Q: What does r²SCAN+rVV10 give for Mg2Zn2Te3Se [C2]?
A: The shear elastic modulus is 19 GPa and the modulus of elasticity is 50 GPa.

Q: What does the study of doping limits (r²SCAN+rVV10, against HSE06's band edges) give for MgAl2GeN4 [I-42m]?
A: The n-type pinning energy below the CBM is 1.56 eV, the VBM-referenced Fermi energy at the hole-doping limit is 2.06 eV and the doping limit (lesser of n-type and p-type) is 1.56 eV.

Q: What does the study of doping limits (r²SCAN+rVV10, against HSE06's band edges) give for Mg2CdSe3 [Cc]?
A: The n-type pinning energy below the CBM is -0.30 eV, the VBM-referenced Fermi energy at the hole-doping limit is 0.25 eV and the larger of the doping-limit offsets E_C − E_lim(n) and E_lim(p) − E_V is 0.25 eV.

Q: What does r2SCAN give for Nb2B (100) [I4/mcm]?
A: The E_vac − E_F is 4.16 eV.

Task: estimate the r2SCAN result for RaSi4O9 (02-21) [P321] (remark: perhaps lowered by a distortion).
Answer: γ_surf 1.31 J m⁻²

Q: What does the RPA on formation and cohesion (on r²SCAN's orbitals) give for Pb3SnTe4 [P4/mmm] (remark: from white Sn)?
A: The RPA formation energy is -0.41 eV/atom.

Q: What does r2SCAN give for LiGeTaO5 [C2/c]?
A: The enthalpy of formation is -2.51 eV/atom.

Q: What does r2SCAN give for the (100) surface of Ge3Si13 [P1] (remark: may be polar)?
A: The γ_surf is 1.58 J m⁻².